First-principles data

rhombohedral LaAuO2 [R-3m, no. 166] was studied in r2SCAN, where its energy of formation equals -2.37 eV per atom.
hexagonal LaAuSe [P63/mmc, no. 194] was studied in r²SCAN+rVV10, where its density equals 9.36 g/cm³, its energy above competing phases equals 162 meV/atom, its cohesive energy equals 5.03 eV/atom and its states at Fermi level equals 0.14 per eV per atom.
Within B3LYP, triclinic Cu12SnSi5O18 [P1, no. 1] is found to have a computed band gap of 2.38 eV.
Within r2SCAN, ZnO is found to have an energy of formation of -1.63 eV per atom. Experimentally, it has a formation enthalpy of -348.28 kJ/mol (298.15 K).
Within the filling of voids (a learned potential's choice of filling), NiV2O6 [C2/m] (element: Li) is found to have a Li atoms taken up per formula unit of 2.
Within r²SCAN+rVV10, orthorhombic NiCoTaTe2 [Pnma, no. 62] is found to have a bulk modulus of 50 GPa.
orthorhombic Ba2LaIn4B4N4 [Fmm2, no. 42] was studied in r2SCAN, where its shear modulus equals 37 GPa and its Young's modulus equals 92 GPa.
Within r2SCAN, tetragonal ordered Mg0.2Cd0.8O [I4/m, no. 87] is found to have a density of 7.44 g/cm³, an energy above competing phases of 45 meV/atom and a cohesive energy of 3.57 eV/atom.
trigonal DyYF6 [P321, no. 150] was studied in r2SCAN, where its energy of formation equals -4.49 eV per atom.
rhombohedral GaCr(BO3)2 [R-3, no. 148] was studied in r2SCAN, where its shear modulus equals 123 GPa and its Young's modulus equals 309 GPa.
The (121) surface of SmScS3 [Pnma] (another cut) was studied in r2SCAN, where its surface energy equals 0.81 J/m².
tetragonal Cr2GeO6 [P42/mnm, no. 136] was studied in r2SCAN, where its shear modulus equals 130 GPa and its Young's modulus equals 335 GPa.
Within r2SCAN, orthorhombic Zr3CoAs2 [Pnma, no. 62] is found to have a volume of 18.0 Å³ per atom.
tetragonal Na2SrTh2Mg4P4N2S [I4/mmm, no. 139] was studied in r²SCAN+rVV10, where its net moment equals 0.00 μB per atom.
A (010) slab of orthorhombic Sc5As4Te [Immm, no. 71] was studied in r2SCAN, where its adsorption energy of whole NH3 in r2SCAN equals -1.13 eV.
Within BEEF-vdW, on RPBE's structures, a (001) slab of tetragonal HfOs2Al2 [I4/mmm, no. 139] (slab: large) is found to have an adsorption energy of H by BEEF-vdW of -0.36 eV.
Within r2SCAN, a (31-1) slab of monoclinic Y2Sc3O7 [C2/m, no. 12] is found to have a work function of 2.21 eV.
Sc2GeSe4 [R-3m] was studied in r²SCAN+rVV10, where its energy of formation equals -1.38 eV per atom.
A (131) slab of orthorhombic ordered Ta1.5Nb0.5Si [Cmmm, no. 65] was studied in r2SCAN, where its work function equals 4.37 eV.
trigonal NaHf3Zr6Al6C12Bi2 [P-3m1, no. 164] was studied in r2SCAN, where its energy of formation equals -0.70 eV per atom.
Within r²SCAN+U, NaMg5Cr4Si5O20(AsO4) [I-4c2] is found to have a shear modulus of 68 GPa and a Young's modulus of 176 GPa.
orthorhombic Ho2Co2Al [Immm, no. 71] was studied in r2SCAN, where its bulk modulus equals 89 GPa.
Within r2SCAN, B8 BaO is found to have an electrons' distance to the next band at their edge of 1.81 eV, a holes' least distance to the next band, among the states near their edge of 0.42 eV, a hole mass in the lightest direction of 1.60 mₑ, a hole mass in the heaviest direction of 1.84 mₑ, a distance from the holes' edge to the other spin's of 0.00 eV and a holes' distance to the next band at their edge of 0.86 eV.
tetragonal Zr2O3 [P42/nmc, no. 137] was studied in r2SCAN, where its net moment equals 0.00 μB per atom.